Calculated properties

With BLYP, we obtain for Al4 Cu1 Ni1 Ru1 W1 in #42 (remark: doubtful: it includes the strain energy of another functional's geometry) a Ru2NiCuAl4–W2NiCuAl4 mixing energy (Pmmm endmembers as reference) of 11.76 meV per atom.